DFT results

compound & symmetry & case & observed & functional & result \\
\hline
monoclinic CuAuAg$_{6}$In$_{4}$ & Cm, #8 & - & - & PET-OMat-S (machine-learned potential) & lowest optical phonon at the zone centre (negative if imaginary) 30.52 cm⁻¹ \\
tetragonal HfZr$_{3}$Si$_{4}$O$_{4}$ & I4mm, #107 & - & - & MACE-MPA-0 (machine-learned potential) & lowest optical phonon at the zone centre (negative if imaginary) 83.37 cm⁻¹ \\
2H-silicon carbide & - & -0.5% [0001] uniaxial strain & - & Tersoff (force field) & lowest optical phonon at the zone centre (negative if imaginary) 342.9 cm⁻¹ \\
cubic Ti$_{4}$CN$_{3}$ & Pm$\bar{3}$m, #221 & at a pressure of 7.5 GPa & - & r2SCAN & lowest optical phonon at the zone centre (negative if imaginary) 286.1 cm⁻¹ \\
iron(II) bromide & - & nanosheet, strained +3% along both in-plane axes & - & LDA & lowest optical phonon at the zone centre (negative if imaginary) 97.91 cm⁻¹ \\
orthorhombic gallium oxide & Pbcn, #60 & - & Ga2O3 (β, C2/m): electronic permittivity 3.53, refractive index 1.95 (at 800 nm, approximate, anisotropy very small) & PBE & lowest optical phonon at the zone centre (negative if imaginary) 127.3 cm⁻¹; mean electronic relative permittivity 4.773; long-wavelength refractive index (mean over directions) 2.185 \\
PdTe2 & P-3m1 & -2% biaxial strain in the (0001) plane & - & PBE & lowest optical phonon at the zone centre (negative if imaginary) 70.48 cm⁻¹ \\
cubic NiCu$_{7}$ & Fm$\bar{3}$m, #225 & - & - & EAM (force field) & lowest optical phonon at the zone centre (negative if imaginary) 104.2 cm⁻¹ \\